Task: estimate the PBE result for WMoPt2 in Pm (+3% uniaxial strain along [001]).
Answer: density of states within about 0.2 eV of the Fermi level 0.781 states/eV per atom

Task: estimate the BLYP result for FeCoPdAu in Pmmm, orthorhombic (on the lattice of FeCoPdNi).
Answer: density of states within about 0.2 eV of the Fermi level 0.827 states/eV per atom, mean Fermi velocity 3.395 10⁵ m/s, spin polarisation near the Fermi level -69.21 % and largest spin moment on one atom 2.739 μB

Q: What does PBE give for Cu₂In₅ in I4/mmm, tetragonal (at 6 GPa)?
A: The density of states within about 0.2 eV of the Fermi level is 0.418 states/eV per atom.

Task: estimate the r2SCAN result for EuSnNAs in P3m1, trigonal (remark: doubtful).
Answer: density of states within about 0.2 eV of the Fermi level 0.669 states/eV per atom and spin polarisation near the Fermi level 6.89 %

Task: estimate the r²SCAN+D3(BJ) result for TiSnSe4 in P2/m.
Answer: density of states within about 0.2 eV of the Fermi level 0.228 states/eV per atom

Task: estimate the PW91 result for MnFe₃N in P4/mmm, tetragonal.
Answer: density of states within about 0.2 eV of the Fermi level 0.930 states/eV per atom, spin polarisation near the Fermi level -39.34 % and largest spin moment on one atom 2.967 μB

Q: What does LDA give for Fe₂PtNi in Cmmm, orthorhombic?
A: The density of states within about 0.2 eV of the Fermi level is 0.650 states/eV per atom, the mean Fermi velocity is 4.169 10⁵ m/s, the spin polarisation near the Fermi level is -38.55 % and the largest spin moment on one atom is 2.671 μB.

Task: estimate the PBEsol result for rocksalt niobium carbide in Fm-3m, cubic.
Answer: density of states within about 0.2 eV of the Fermi level 0.361 states/eV per atom, shear modulus (Hill average) 213.7 GPa, Young's modulus (Hill average) 524.9 GPa, elastic constant C11 718.8 GPa, elastic constant C12 123.3 GPa and elastic constant C44 170.7 GPa
When it is measured, the shear modulus is 167 GPa (average shear modulus), the Young's modulus is 580 GPa, the C11 is 620 GPa (rock salt, single crystal), the C12 is 200 GPa (rock salt, single crystal) and the C44 is 150 GPa (rock salt, single crystal).

Q: What does PBEsol give for YB₆ (yttrium hexaboride) in Pm-3m, cubic?
A: The density of states within about 0.2 eV of the Fermi level is 0.121 states/eV per atom.

Q: What does PBEsol give for Re3Co3Pt2 in P-6m2 (+1.5% shear strain between [11-20] and [0001])?
A: The density of states within about 0.2 eV of the Fermi level is 0.972 states/eV per atom, the spin polarisation near the Fermi level is -22.63 %, the largest spin moment on one atom is 0.846 μB, the energy relative to the unstrained cell is 1.174 meV/atom and the shear stress is 1.913 GPa.

Q: What does PBE give for Au in Im-3m?
A: The density of states within about 0.2 eV of the Fermi level is 0.292 states/eV per atom, the mean Fermi velocity is 13.73 10⁵ m/s, the elastic constant C11 is 130.0 GPa, the elastic constant C12 is 139.4 GPa, the elastic constant C44 is 53.81 GPa and the shear modulus (Hill average) is 19.29 GPa.
As measured, Au (fcc, Fm-3m) has a shear modulus of 28 GPa (293 K).

Task: estimate the PBEsol result for Pt3Ag in Cmmm (-1.5% uniaxial strain along [001]).
Answer: density of states within about 0.2 eV of the Fermi level 0.866 states/eV per atom, energy relative to the unstrained cell 3.348 meV/atom and uniaxial stress, positive in tension -4.877 GPa